First-principles data

According to r²SCAN, the (100) surface of Hg2Sr3 in P4/mbm, No. 127 has a vacuum work function of 2.6 eV. At the GGA-PBEsol level, the (111) surface of AlPd6V in P4/mmm, No. 123 shows a vacuum work function of 4.8 eV. At the r2SCAN+rVV10 level, the (101) surface of Sc5GeTe5 in C2/m, No. 12 shows a vacuum work function of 4.0 eV. At the r²SCAN level, the (103) surface of MnFe2Co3 in P4/mmm shows a vacuum work function of 4.7 eV.